Simulation summary

We ran DFT-HSE06 on palladium-site copper (4-fold site) in palladium telluride Pd3Te4 in I4_1/amd (1 in 12) (remark: doubtful: it includes the strain energy of another functional's geometry) and found that its substitution energy is 0.73 eV. We ran PET-MAD-S 1.6 (machine-learned potential) on carbon-site selenium in rocksalt niobium carbide (1 in 16) and found that its substitution energy is 1.80 eV. We ran DFT-HSE06 on nitrogen-site carbon in LaIrSiN in P4/nmm (1 in 8) and found that its substitution energy is 2.41 eV. When Pt substituting for Pd (next to 8 Ag and 4 Pd) in Pd4Ag5 in C2/m (1 in 16) is calculated with DFT-r2SCAN, the substitution energy is 0.18 eV. We ran HSE06+D3(BJ) on Te substituting for Cl (site 2 of 3) in TiN3Cl3 in P-1 (1 in 12) and found that its substitution energy is 3.12 eV. When titanium-site lithium in A15 Ti3Ir in Pm-3n (1 in 24) is calculated with SevenNet-0 (machine-learned potential), the substitution energy is 0.87 eV. When tantalum-site hafnium (site 2 of 2) in ordered Ta0.625Nb0.375C in P4/mmm (1 in 10) is calculated with SOGGA, the substitution energy is -0.85 eV. When oxygen-site phosphorus in BaAlBO3F2 in P-62c (1 in 18) is calculated with MACE-MPA-0+D3(BJ) (machine-learned potential) (remark: doubtful), the substitution energy is 7.63 eV. When silicon-site niobium in C40 molybdenum disilicide (1 in 18) is calculated with DFT-HSE06 (remark: doubtful: it includes the strain energy of another functional's geometry), the substitution energy is 2.52 eV. When Bi substituting for Sb (site 2 of 2) in BaAgSb in P-6m2 (1 in 12) is calculated with DFT (LDA) (remark: doubtful: it includes the strain energy of another functional's geometry), the substitution energy is 0.40 eV. We ran DFT-PBEsol on titanium-site iridium in geikielite (magnesium titanate) (1 in 8) and found that its substitution energy is 8.30 eV. We ran DFT-HSE06 on silicon-site aluminum (site 5 of 5) in Ti3Si5C8 in Cm (1 in 10) (remark: doubtful: it includes the strain energy of another functional's geometry) and found that its substitution energy is 1.92 eV. We ran N12 on Pb substituting for Sn in TlSnGaF6 in P3 (1 in 6) (remark: doubtful: it includes the strain energy of another functional's geometry) and found that its substitution energy is -0.23 eV. When Gd substituting for Sr in cubic SrTiO3 in Pm-3m (1 in 8) is calculated with SevenNet-0+D3(BJ) (machine-learned potential) (remark: doubtful: the cell's symmetry or starting geometry may have kept it from a lower structure), the substitution energy is -0.39 eV. We ran MACE-MPA-0 (machine-learned potential) on gold-site lutetium in A15 Ta3Au (1 in 8) and found that its substitution energy is 1.70 eV. When Co substituting for Ni in MgIrNiGa in F-43m (1 in 8) is calculated with MACE-MPA-0 (machine-learned potential), the substitution energy is 0.43 eV.